Computed values

Formula; Symmetry; System; Theory; Remark; Workfunction [eV]
MgTi2Mo; -; (110) film, about 9 Å thick (on the ordered crystal's own axes); r2SCAN meta-GGA; -; 4.31
Au5Cu2; C2/c; (001) surface, 10.9 Å film; HSE06 hybrid DFT; doubtful: the cells may differ in a second way, such as a distortion that only some of them made, so their differences needn't come from the stated change; 4.93